Calculated properties

| formula | system | functional | result |
|---|---|---|---|
| gaseous GaMe(OH)⁻ | anion of: hydroxo(methyl)gallium | ωB97M-V//ωB97X-D3(BJ) | GS spin multiplicity 1 |
| gaseous Ru(EtCp)2 | - | ωB97M-V//PBE0-D3(BJ) | multiplicity of the most stable spin state 1 |